First-principles data

Q: What does ωB97M-V/SMD//B3LYP-D4 give for the second transition state in the aqueous oxidation of the Si-Si bond of SiH(SiH3)(OH)-SiH3 (a cluster model of silicon) by H2O2 with HCl (3 further explicit waters, etchant at 1 mol/L, its parts already together, multistep oxidation; at this point: 2 Si-O bonds form, Si-Si breaks, O-O breaks and H transfer)?
A: The Wiberg bond index (WBI) for the Si-Si bond to the departing group is 0.79, the IAO atomic charge at the Si centre is 0.75 e, the intrinsic atomic orbital (IAO) charge of the departing silicon is 0.40 e and the Wiberg index for the partially formed Si-O bond is 0.05.

Task: estimate the ωB97M-V/SMD//B3LYP-D4 result for the first intermediate in the aqueous cleavage of the Si-Si bond of Si(NH2)3-SiH3 (a cluster model of silicon-rich nitride) by water (3 further explicit waters, in pure water, associative path; at this point: adduct).
Answer: Wiberg bond index (WBI) for the Si-Si bond to the departing group 0.88, IAO atomic charge at the Si centre 1.40 e, intrinsic atomic orbital (IAO) charge of the departing silicon 0.27 e and Si-O Wiberg bond order (new bond) 0.57